DFT results

Compound	Space group	System	Functional	Remark	Result
Ge (Fd-3m) substitutionally doped with 1.4×10²¹ cm⁻³ Al (3.12 at.%)	-	neutral dopants on a regular lattice, r2SCAN cell of the dopant-free crystal, SOC off, L valley used for the CBM	TASK on r2SCAN geometries	the same calculation in HSE06 missed its lab check	upward shift of the absorption onset energy 0.952 eV; optical (conductivity) effective mass of holes 0.302 m0; bare free-carrier plasmon energy 2.50 eV
amorphous InGaZnO4 of low density (5.24 g/cm³)	-	O atom (neighbours Ga at 1.81 Å (which has 3 O), Ga at 1.83 Å (4 O), Zn at 2.24 Å (5 O); 3.34 Å from the defect) at an O vacancy holding one H (charge 0; as H on metal; the missing O was bonded to 1 In and 2 Zn; nearest metals Zn at 1.9 Å, In at 2.4 Å, Zn at 2.9 Å, Ga at 3.1 Å and Ga at 3.4 Å)	HSE06 on r2SCAN geometries	not checked against measurements; a learned potential made the glass; the structure isn't a minimum in HSE06; this form is never the stable one in HSE06	contact hyperfine parameter for O-17 -29.1 MHz; ¹⁷O HFC tensor principal value of least magnitude -11.4 MHz; principal ¹⁷O hyperfine coupling constant of intermediate magnitude -12.2 MHz; principal value of A(¹⁷O) with the largest magnitude -63.8 MHz
alpha-cristobalite SiO2 (101) surface carrying 4.9 × 10¹⁴ single silanols/cm²	-	band of the antisymmetric Si-O stretch of O bonded to two Si (one mode per cell) at the reacting site after the step O-H* + Si(nPr)Cl3 → O-Si(nPr)Cl2* + HCl, in-plane cell area of 1.6 nm²	DFT (PBEsol)	the product may have lower forms	average length of the stretching bonds 1.630 Å
O3/GaAs(110), clean surface	-	adsorbed without dissociation, 0.74/nm²	r2SCAN+rVV10	at best metastable, as a reacted form is lower in r2SCAN+rVV10; a bond of the surface opens	E_def(surface) 2.21 eV; E_def(adsorbate) 1.52 eV; interaction term of the adsorption energy, with adsorbate and surface in their deformed geometries -6.11 eV; nonlocal dispersion contribution to the adsorption energy -0.16 eV; change in vibrational zero-point energy (ZPE) due to adsorption 0.02 eV; harmonic wavenumber of the highest-frequency adsorbate mode 863 cm-1
cubic C1 Ta1	Fm-3m	Pt diffusing interstitially	DFT (r2SCAN)	-	Bader charge of Pt in the lowest-energy configuration -1.19 e; magnetic moment of Pt in the lowest-energy state 0.0 μ_B; defect-induced volume change upon relaxation, lowest-energy state 24.6 Å³; shortest Pt–C interatomic distance in the most stable configuration 2.03 Å; shortest Pt–Ta interatomic distance in the most stable configuration 2.49 Å
freestanding (100)-oriented monoclinic HfO2 (P21/c) thin film with a thickness of 6 cation layers	-	each face losing 1 O per 27 Å² and gaining 2 F for every O lost	r2SCAN on r2SCAN+rVV10 geometries	not checked against measurements	γ_surf (mean of both faces, relative to the crystal and free HF and H2O at 0 K) 0.44 J/m2; energy above the monoclinic bulk (space group P21/c), with HF and H2O referenced to the free molecules at 0 K 123.8 meV per cation; substitution energy per O replaced with 2 F, relative to the clean slab, with HF as reactant and H2O as by-product (negative if exothermic) -2.593 eV; abs. face-to-face vacuum-level offset 0.00 eV
isolated Cu adatom at an Sn-alloyed B-type step edge on Cu(111) (Sn in alternate edge sites)	-	-	r2SCAN+rVV10	the adatom is metastable, as it's lower once it enters or rearranges the surface; the added element's arrangement is assumed	E(step foot) − E(terrace) -0.582 eV
the reaction SiI* → I* + Si* on Si-terminated CoSi2(111)	-	-	RPBE//rev-vdW-DF2	-	activation energy (Ea) relative to the adsorbed reactant state 0.72 eV
cubic Ag	Fm-3m	r2SCAN lattice parameters and atomic positions	r2SCAN + Boltzmann transport with a constant mean free path	this method missed its lab check	nH(295 K) from the magnitude of the mean Hall coefficient 8.72 ×10²² cm⁻³; μ_Hall/ℓ (T = 295 K, MFP ℓ in nm) 0.840 cm²/(V s)
ferroelectric orthorhombic ZrO2	-	Pt interstitial	DD-RSH-CAM	a lower state may be missing; spin-orbit coupling matters here, and is left out; less sure for a partly filled d or f shell; this method missed its lab check	(4+/2+) CTL above the VBM 2.44 eV; (4+/2+) CTL below the CBM 4.02 eV; (2+/0) CTL above the VBM 3.78 eV; (2+/0) CTL below the CBM 2.69 eV
intermediate of the gas-phase reaction Ru(C2H5)Cp(CO)2 + B(OH)(OSiH3)2 → Ru(OB(OSiH3)2)Cp(CO)2 + C2H6	-	singlet, whose only reacting bonds are the old Ru-C and the new H-C; second reactant: a molecular model of boron's hydroxyl; surface modeled: silica	PBE0-D3(BJ)//ωB97X-D3(BJ)	not checked against measurements	enthalpy relative to the separated reactants at 298 K 152.9 kJ/mol
Al_1 on clean RuAl(110)	-	-	transition-state theory on r2SCAN+rVV10 with rev-vdW-DF2's prefactor	this method missed its lab check on barriers; the program warned about an electronic state; the slab's magnetism may be an artefact	site-to-site jump frequency per path along the second-easiest direction at 25 °C 1.7e-05 s⁻¹; site-to-site jump frequency per path along the second-easiest direction at 100 °C 0.060 s⁻¹; site-to-site jump frequency per path along the second-easiest direction at 250 °C 670 s⁻¹; site-to-site jump frequency per path along the second-easiest direction at 400 °C 120000 s⁻¹